Calculated properties

Q: What does PBEsol give for C2HfN2Ti3 [No. 47]?
A: The average DOS within approximately ±0.4 eV of the Fermi level is 0.288 states/eV per atom.

Q: What does r2SCAN+rVV10 give for O8Ti4V [No. 12]?
A: The average DOS within approximately ±0.4 eV of the Fermi level is 0.382 states/eV per atom, the electron spin polarization in an energy window around E_F is 17.28 % and the largest on-site spin moment is 1.544 Bohr magnetons.

Q: What does PBEsol give for neutral V_Pt in B33 HfPt [No. 63] (supercell size: 24 atoms)?
A: The average DOS within approximately ±0.4 eV of the Fermi level is 0.597 states/eV per atom.

Task: estimate the HSE06 result for vanadium at the Si position in hexagonal Si2Y (1 out of 24).
Answer: average DOS within approximately ±0.4 eV of the Fermi level 0.416 states/eV per atom, electron spin polarization in an energy window around E_F -3.24 %, net spin magnetization integrated over the cell 3.102 Bohr magnetons and largest on-site spin moment 2.447 Bohr magnetons

Task: estimate the BLYP result for a neutral Al-on-La antisite in La2CuZn4Al3 [P-4m2] (30-atom cell).
Answer: average DOS within approximately ±0.4 eV of the Fermi level 0.450 states/eV per atom

Task: estimate the r²SCAN result for S substituting for P in SrAuP [Immm] (1 in 8).
Answer: average DOS within approximately ±0.4 eV of the Fermi level 0.124 states/eV per atom

Task: estimate the r²SCAN result for a neutral Mg vacancy in MgPt4PdSb [P4/mmm] (28-atom cell).
Answer: average DOS within approximately ±0.4 eV of the Fermi level 0.505 states/eV per atom

Task: estimate the HSE06 result for PbY2Zn2 [No. 127].
Answer: average DOS within approximately ±0.4 eV of the Fermi level 0.378 states/eV per atom

Task: estimate the PBEsol result for As_N in Co2FeNPd [No. 10] (1 out of 6).
Answer: average DOS within approximately ±0.4 eV of the Fermi level 0.988 states/eV per atom, electron spin polarization in an energy window around E_F -54.67 %, net spin magnetization integrated over the cell 32.66 Bohr magnetons and largest on-site spin moment 2.590 Bohr magnetons

Task: estimate the MS-PBEl result for D024 TiPt3 [P63/mmc].
Answer: average DOS within approximately ±0.4 eV of the Fermi level 0.491 states/eV per atom

Task: estimate the HSE06 result for Cl_P (8-fold site) in monoclinic P2W (8.33% Cl doping).
Answer: average DOS within approximately ±0.4 eV of the Fermi level 0.198 states/eV per atom

Task: estimate the r²SCAN result for Lu substituting for Cd in CdO [Fm-3m] (25% Lu).
Answer: average DOS within approximately ±0.4 eV of the Fermi level 0.100 states/eV per atom

Task: estimate the HSE06 result for a neutral Mg vacancy in Mg2NiCu3 [R-3m] (24-atom cell).
Answer: average DOS within approximately ±0.4 eV of the Fermi level 0.302 states/eV per atom

Q: What does AM05 give for AlIn2Zr3 [No. 123]?
A: The average DOS within approximately ±0.4 eV of the Fermi level is 0.724 states/eV per atom.

Q: What does MS-PBEl give for NbW4Zr [No. 216]?
A: The average DOS within approximately ±0.4 eV of the Fermi level is 0.587 states/eV per atom.

Q: What does r2SCAN-L give for Pb substituting for Al (4-fold site) in Sr2Pt4Al3Si [C222] (1 in 9)?
A: The average DOS within approximately ±0.4 eV of the Fermi level is 0.453 states/eV per atom.